Computed values

- vacant As site near the interface of Al2O3 with As-terminated In0.5Ga0.5As(001), interface 1, upper (001) surface of In0.5Ga0.5As, As-terminated, adjoining Al2O3: site 9.7 Å within In0.5Ga0.5As, bonded to 2 Ga + 2 In: r2SCAN (remark: one site in one model; one charge is only metastable; the defect moves or rebonds away from this site; not converged with the cell's size; the same calculation in HSE06 missed its lab check) Et − Ev (-1/-3), In0.5Ga0.5As 0.73 eV, Et − Ev (-2/-3), In0.5Ga0.5As 0.62 eV